Computed values

* F-bearing amorphous Al2O3, rearranged, recoil ejection of F from the surface, kick along the outward normal to the F atom, which has 2 F-Al bonds to the surface and lies 1.58 Å below the highest atom, 1.11 nm² cell at 0 K, one trajectory after a recoil of 9.44 eV: r²SCAN molecular dynamics (remark: a learned potential made the glass) upward displacement of the F atom at 5.63 fs 0.54 angstrom, upward displacement of the F atom at 11.9 fs 1.07 angstrom, upward displacement of the F atom at 17.93 fs 1.51 angstrom, upward displacement of the F atom at 26.36 fs 2.04 angstrom, upward displacement of the F atom at 36.29 fs 2.56 angstrom, upward displacement of the F atom at 47.66 fs 3.07 angstrom